[HISS] Mo₈P₅ (Pm), antimony substitutional on phosphorus (Sb_P) (site 3 of 5), 1/10 substitution: density of states within about 0.4 eV of the Fermi level = 0.419 states/eV per atom
[PBEsol] Hf2Ta2AlC3 (P63/mmc), Ga substituting for Al, 25% Ga: density of states within about 0.4 eV of the Fermi level = 0.258 states/eV per atom
[r²SCAN] MgLa2Pt3Zn4 (C222), Al substituting for Zn (site 1 of 3), 1 in 12: density of states within about 0.4 eV of the Fermi level = 0.522 states/eV per atom
[HSEsol] Sn₂Si₆C₇Ge (R3m), neutral vacant tin site (Va_Sn) (site 1 of 2), 48 atoms per supercell: density of states within about 0.4 eV of the Fermi level = 0.120 states/eV per atom
[r²SCAN] YAu₅ (F4̄3m), neutral vacant yttrium site (Va_Y), 24 atoms per supercell: density of states within about 0.4 eV of the Fermi level = 0.402 states/eV per atom
[HSE06] Mg₂Zr₄CN (P3̄m1), neutral nitrogen on the carbon site (N_C), 32 atoms per supercell: density of states within about 0.4 eV of the Fermi level = 0.425 states/eV per atom
[HSE06] MnFe (P-6m2), Cr substituting for Fe, 1 in 18: density of states within about 0.4 eV of the Fermi level = 0.789 states/eV per atom
[PBEsol] Ag₂In (P6̄2m) (remark: doubtful: the k-mesh, or the interpolation on it, may be too coarse): density of states within about 0.4 eV of the Fermi level = 0.286 states/eV per atom
[r2SCAN+SOC] HfZrCS (P6̄m2): density of states within about 0.4 eV of the Fermi level = 0.209 states/eV per atom
[PBEsol] Sc₂ZnGa (P4/mmm), lithium substitutional on gallium (Li_Ga), 1/8 substitution: density of states within about 0.4 eV of the Fermi level = 0.712 states/eV per atom
[r2SCAN-L] Y₄NiPd₂PtAs₄ (Pm): density of states within about 0.4 eV of the Fermi level = 0.356 states/eV per atom
[PBEsol] Mn₅Si₃ (P6₃/mcm): density of states within about 0.4 eV of the Fermi level = 1.165 states/eV per atom
[rev-vdW-DF2] TaNbW2Se8 (P3m1), neutral Se vacancy (site 1 of 8), 36-atom cell: density of states within about 0.4 eV of the Fermi level = 0.304 states/eV per atom
[r²SCAN] Mn₃Sn (P6₃/mmc), beryllium substitutional on tin (Be_Sn), 1/6 substitution: density of states within about 0.4 eV of the Fermi level = 0.747 states/eV per atom, spin polarisation near the Fermi level = -49.62 %, net spin moment of the cell = 67.35 μB, largest spin moment on one atom = 3.856 μB
[optPBE-vdW] Ca₃Sc₂HfAs₆ (C2/m): density of states within about 0.4 eV of the Fermi level = 0.457 states/eV per atom
[PBEsol] Ca₂Pd₃Al₄Ge (P4̄m2): density of states within about 0.4 eV of the Fermi level = 0.445 states/eV per atom